hydroxylated m-HfO2(-111) slab with 2.3 singly coordinated and 2.3 bridge-bonded OH groups per nm² of surface, surface Hf atom (bonded to 6 O, and to O of the adsorbate; 1.8 Å below the adsorbate-free surface's top heavy atom; one of 2 alike) beside the adsorbed product of the step O-H* + SiPh(OMe)3 → O-SiPh(OMe)2* + MeOH, coverage 0.76 per nm² | PBEsol ΔSCF on r2SCAN+rVV10 geometries (remark: its lab check passed, but had no case like this; its calibration, in a metal, may not carry over; the product may have lower forms; less sure for a transition metal in a compound) | core-level Hf 4f7/2 binding energy (from the vacuum level of the adsorbate-free surface, calibrated to one measured line) 21.02 eV